First-principles data

Q: What does r2SCAN ΔSCF on r2SCAN+rVV10 geometries give for a surface Zr atom (bonded to 6 O, and to N of the adsorbate; 0.8 Å below the adsorbate-free surface's top heavy atom) beside intact adsorbed SiMe3(NHSiMe3) on bare monoclinic ZrO2(-111) (coverage 0.75 per nm²) (remark: its lab check passed, but had no case like this; its calibration, in a metal, may not carry over; at best metastable, as a reacted form is lower; less sure for a transition metal in a compound)?
A: The Zr 3d5/2 core ionization energy (relative to the vacuum level of the surface with no adsorbate, calibrated using one experimental peak) is 186.65 eV.

Q: What does HSE06 ΔSCF on r2SCAN+rVV10 geometries give for a Zr atom (in C11H24N3Zr; bonded to 3 N and 5 C, and to O of the surface) of reacted ZrCp(NMe2)3 (turned into C11H24N3Zr (with H from the slab, on O)) on α-cristobalite SiO2(101) with 4.9 single silanols per nm² (coverage 0.61 per nm²) (remark: its lab check passed, but had no case like this; its calibration, in a metal, may not carry over; other products may be lower; less sure for a transition metal in a compound)?
A: The Zr 3d5/2 core ionization energy (relative to the vacuum level of the surface with no adsorbate, calibrated using one experimental peak) is 186.41 eV.

Task: estimate the PBEsol ΔSCF on r2SCAN+rVV10 geometries result for a Zr atom (bonded to 4 Cl, and to 3 O of the surface) of intact adsorbed ZrCl4 on amorphous Al2O3 with 7.2 OH per nm² (coverage 0.90 per nm²) (remark: its lab check passed, but had no case like this; one small patch, and a learned potential made the glass; the surface is metastable, as it has a lower form; its calibration, in a metal, may not carry over; a bond of the surface opens; less sure for a transition metal in a compound).
Answer: Zr 3d5/2 core ionization energy (relative to the vacuum level of the surface with no adsorbate, calibrated using one experimental peak) 186.99 eV

Task: estimate the PBEsol ΔSCF on r2SCAN+rVV10 geometries result for a Zr atom (bonded to 4 Cl, and to 2 O of the surface) of intact adsorbed ZrCl4 on HfO2 (amorphous, 6.7 surface OH per nm²) (at a coverage of 0.84/nm²) (remark: its lab check passed, but had no case like this; one small patch, and a learned potential made the glass; its calibration, in a metal, may not carry over; a bond of the surface opens; less sure for a transition metal in a compound).
Answer: Zr 3d5/2 core ionization energy (relative to the vacuum level of the surface with no adsorbate, calibrated using one experimental peak) 186.34 eV